DFT results

When Fe on Ga's site next to Mg on Ga's site in wurtzite GaN in P63mc (charge -1, spin 5/2, about Cs symmetry, nucleus: Ga with 4 N at 1.91 to 1.96 Å, 3.16 Å from the atom with the most spin, mean of 2 alike) is calculated with r2SCAN on HSE06 geometries (remark: the isotropic part lacks core polarization; in a test radical the isotropic part was over 25% off the all-electron value), the ⁶⁹Ga isotropic hyperfine coupling is 10.2 MHz and the b(⁶⁹Ga) (axial hf term, A∥ = a + 2b) is 1.46 MHz. We ran PBEsol on HSE06 geometries on Ga on As's site next to Zn on Ga's site in zinc-blende GaAs in F-43m (charge 0, spin 1/2, about Cs symmetry, nucleus: Ga with 4 As at 2.45 to 2.46 Å, 6.16 Å from the atom with the most spin, mean of 2 alike) (remark: probably depends on the cell's size; the isotropic part lacks core polarization) and found that its ⁶⁹Ga isotropic hyperfine coupling is 14.4 MHz and its b(⁶⁹Ga) (axial hf term, A∥ = a + 2b) is 5.12 MHz. When the Mg$_{Ga}$-Si$_{Ga}$ complex in β-gallium oxide in #12 (charge +1, spin 1/2, on the Ga site with 4 O at a mean 1.84 Å and the Ga site with 6 O at a mean 2.00 Å, about C1 symmetry, nucleus: Ga with 4 O at 1.83 to 1.87 Å, 4.36 Å from the atom with the most spin) is calculated with PBEsol on HSE06 geometries (remark: the isotropic part lacks core polarization), the ⁶⁹Ga isotropic hyperfine coupling is -7.55 MHz and the b(⁶⁹Ga) (axial hf term, A∥ = a + 2b) is 1.21 MHz. When the Ga$_{Al}$-Si$_{Al}$ complex in alpha-alumina (charge 0, spin 1/2, about C3 symmetry, nucleus: Ga with 3 O at 1.96 Å, part of the defect and with the most spin) is calculated with HSE06 (remark: this charge is never the stable one; the isotropic part lacks core polarization), the ⁶⁹Ga isotropic hyperfine coupling is 9008 MHz and the b(⁶⁹Ga) (axial hf term, A∥ = a + 2b) is 6.77 MHz. When P$_{Ga}$ in gallium phosphide (charge +1, spin 1/2, about C3v symmetry, nucleus: Ga with 4 P at 2.36 to 2.37 Å, 9.86 Å from the atom with the most spin, mean of 3 alike) is calculated with DD-PBE0 on HSE06 geometries (remark: the isotropic part lacks core polarization), the ⁶⁹Ga isotropic hyperfine coupling is 18.7 MHz and the b(⁶⁹Ga) (axial hf term, A∥ = a + 2b) is 0.77 MHz. When the Ga$_{Mg}$-Ga$_{Mg}$ complex in magnesium oxide (charge +1, spin 1/2, about C2v symmetry, nucleus: Ga with 6 O at 2.07 to 2.27 Å, part of the defect and with the most spin) is calculated with HSE06 (remark: this charge is never the stable one; the isotropic part lacks core polarization), the ⁶⁹Ga isotropic hyperfine coupling is 7698 MHz and the b(⁶⁹Ga) (axial hf term, A∥ = a + 2b) is 5.89 MHz.